Task: estimate the r2SCAN+U result for La$_{2}$CuCoO$_{6}$ in R$\bar{3}$, rhombohedral.
Answer: m$_{h}$ (∥ ab) 0.65 m_e and effective hole mass along the crystallographic c axis 0.71 m_e

Q: What does r2SCAN give for Sc4Sb3 in C2/m?
A: The net magnetization is 0.21 μB/atom.